DFT results

- trigonal S5 Te1 Zr3 (space group P31m): PET-MAD-S 1.6+D3(BJ) (machine-learned potential) atomic volume 24.4 Å3/atom
- tetragonal F12 Mo2 Nb1 V1 (space group I4/mmm): PET-OMat-S (machine-learned potential) (remark: not the ground state) atomic volume 18.0 Å3/atom
- HfAuN (space group I4/mmm): r²SCAN atomic volume 16.1 Å3/atom
- orthorhombic Ga1 Hf4 Sb2 Zr2 (space group Amm2): HISS atomic volume 21.2 Å3/atom
- trigonal Mg1 Pb1 Se3 Sn1 (space group P3m1): r²SCAN atomic volume 25.9 Å3/atom
- tetragonal Cu1 Zn8 (space group I4/mmm): PBEsol atomic volume 13.6 Å3/atom
- trigonal Mo6 Ta2 Ti1 (space group P-31m): PET-MAD-S 1.6 (machine-learned potential) atomic volume 16.2 Å3/atom
- tetragonal Al1 Mg1 Pt2 (space group P4/mmm): r²SCAN atomic volume 15.0 Å3/atom
- monoclinic Al2 Co1 Cu3 (space group C2/m): PBEsol atomic volume 12.4 Å3/atom
- GdCuAl4Ge2 (space group C2/m): MACE-MPA-0 (machine-learned potential) atomic volume 19.2 Å3/atom
- Sc6ZnTe2 (space group P-62m): r²SCAN atomic volume 22.3 Å3/atom
- BiIn3S6 (space group P21/m): r²SCAN atomic volume 24.1 Å3/atom